Hg3BeSe4 (P-43m, No. 215) / the study of doping limits (r²SCAN+rVV10, against HSE06's band edges) / n-type Fermi-level pinning position below the conduction band edge -0.31 eV / lowest Fermi level attainable by p-type doping, referenced to the VBM -0.11 eV / lower of the n-type and p-type doping limits -0.31 eV
Cd3BeTe4 (P-43m, No. 215) / r²SCAN+rVV10 / density 5.71 g cm⁻³ / formation energy ΔEcp relative to the most competing phases 30 meV/atom / E_coh 2.71 eV atom⁻¹